Simulation summary

| Crystal | Space group | System | Functional | Remark | Residual resistivity of one spin channel alone (spin parallel to the starting moments) [μΩ cm] | Residual resistivity of one spin channel alone (spin antiparallel to the starting moments) [μΩ cm] |
|---|---|---|---|---|---|---|
| NiSi | Pnma | randomly placed V atoms on Ni sites, 12.0 per 100 lattice sites, or 24% of the Ni sites, begun with parallel moments, atoms at rest, averaged over directions | r2SCAN + Kubo-Greenwood on PBEsol geometries | some moments ended antiparallel, which may not be the lowest order; a cell changed shape, which a film might not allow; this functional tends to overestimate metals' moments | 460 | 430 |
| tetragonal Al3V (vanadium trialuminide) | I4/mmm, no. 139 | anti-site disordering, D022 structure, long-range order parameter 0.75, where 1 is ordered and 0 random, begun with parallel moments, atoms at rest, averaged over directions | r2SCAN + Kubo-Greenwood on PBEsol geometries | not checked against measurements; unreliable and perhaps mostly an artifact, as the method gives even the perfect crystal a sizable resistivity; the host has few or slow carriers, so it may be off severalfold; some moments ended antiparallel, which may not be the lowest order; this functional tends to overestimate metals' moments | 540 | 560 |
| a-Co65Mo35 | - | melt-quenched, begun with parallel moments, atoms at rest | r2SCAN + Kubo-Greenwood on PBEsol geometries | the same calculation in PBEsol missed its lab check on glasses; this functional tends to overestimate metals' moments; a learned potential made the glass | 250 | 270 |
| tetragonal MoSi2 (molybdenum disilicide) | I4/mmm, no. 139 | anti-site disordering, long-range order parameter 0.76, where 1 is ordered and 0 random, begun with parallel moments, atoms at rest, averaged over directions | PBEsol + Kubo-Greenwood | not checked against measurements; the true value may be far higher, owing to localization; the host has few or slow carriers, so it may be off severalfold; run without spin, though such a defect may be magnetic; relaxed without spin | 800 | 800 |
| amorphous Ni5Al3 | - | melt-quenched, begun with parallel moments, atoms at rest | r2SCAN + Kubo-Greenwood on PBEsol geometries | the same calculation in PBEsol missed its lab check on glasses; this functional tends to overestimate metals' moments; a learned potential made the glass | 180 | 180 |